- La2AgPbSi2 in Imm2: MACE-MPA-0 (machine-learned potential) formation energy -0.45 eV per atom
- Cr4GaAlC2 in P-6m2: DFT (PBEsol) formation energy -0.22 eV per atom
- In4GaSb3P2 in Imm2: DFT (PBEsol) formation energy -0.12 eV per atom
- TaGaF5 in Immm: DFT-LDA (remark: doubtful: it relaxed to a cell whose proportions differ from the given one's by over 8%) formation energy -2.43 eV per atom
- Nb3WSe8 in Imm2: DFT (PBE) (remark: doubtful: it includes the strain energy of another functional's geometry) formation energy -0.79 eV per atom
- Li2CdSnSi2 in R3m: DFT (PBEsol) formation energy -0.10 eV per atom
- Bi2Se3, free-standing 2D crystal: DFT (PBE) formation energy -0.39 eV per atom
- LiAgB2C2 in P-3m1: vdW-DF-cx (remark: doubtful: it includes the strain energy of another functional's geometry) formation energy -0.02 eV per atom
- AgZn in P4/mmm, relaxed from P4/mmm: rSCAN (remark: doubtful: it includes the strain energy of another functional's geometry) formation energy -0.03 eV per atom; vs measured: AgZn (phase not stated): formation enthalpy -14.2 kJ/mol, or -0.0737 eV/atom (298 K)
- LiNbO3 in C2/m: DFT (PBE) (remark: doubtful: it includes the strain energy of another functional's geometry) formation energy -2.50 eV per atom; vs measured: LiNbO3 (R3c): formation enthalpy -1338 kJ/mol, or -2.774 eV/atom
- Nb3Ge in Pm-3m: DFT-LDA (remark: doubtful: it includes the strain energy of another functional's geometry) formation energy -0.22 eV per atom
- Zr3InN4 in Pm-3m: DFT (PBEsol) formation energy -1.32 eV per atom
- ordered Sn0.5Ge0.25Si0.25 in C2/m: r2SCAN meta-GGA formation energy 0.12 eV per atom
- SrPbTa2O6 in Fm-3m: SevenNet-l3i5 (machine-learned potential) formation energy -2.47 eV per atom
- Ag2In2Si in Cm: AM05 (remark: doubtful: it includes the strain energy of another functional's geometry) formation energy 0.17 eV per atom
- RbMo2O6 in Fd-3m: DFT (PBE) (remark: doubtful: it includes the strain energy of another functional's geometry) formation energy -2.10 eV per atom
- W3TiSi5 in Cm: SevenNet-l3i5 (machine-learned potential) formation energy -0.41 eV per atom
- Ag2CuSn in Fm-3m: DFT (PBE) formation energy 0.11 eV per atom
- AgH4BiO4 in P2/m: LAK (remark: doubtful: it includes the strain energy of another functional's geometry) formation energy -0.98 eV per atom
- Sr2InVO6 in Fm-3m: TPSS (remark: doubtful: it includes the strain energy of another functional's geometry) formation energy -2.46 eV per atom
- NaInW2O8 in P2/c, P2/c ordering, 100% unlike pairs: DFT (PBEsol) formation energy -2.10 eV per atom
- TiMo2NbO8 in Pmmm: DFT (PBE) formation energy -2.31 eV per atom
- MnPtFe6 in P4/mmm: MACE-MPA-0 (machine-learned potential) formation energy 0.01 eV per atom
- ZrSi3C2Ge2 in P3m1: PET-OMat-S (machine-learned potential) (remark: doubtful: it includes the strain energy of another functional's geometry) formation energy 0.12 eV per atom
- BiNbTe4 in Imma: optB88-vdW formation energy -0.21 eV per atom
- AlPAs2 in P-3m1: DFT-LDA formation energy -0.03 eV per atom
- In4B2NSb5 in P3m1: MACE-MPA-0 (machine-learned potential) formation energy 0.21 eV per atom
- In3As2Sb in I-4m2: PBE+D3(BJ) formation energy -0.12 eV per atom
- HfNi3 in P63/mmc: vdW-DF-cx (remark: doubtful: it includes the strain energy of another functional's geometry) formation energy -0.55 eV per atom
- TiCoAl2 in P4/mmm: SCAN (remark: doubtful: it includes the strain energy of another functional's geometry) formation energy -0.54 eV per atom
- Cu2PbPAs in P4mm: DFT-LDA formation energy 0.17 eV per atom
- antiperovskite Fe3NiN: RPBE formation energy 0.00 eV per atom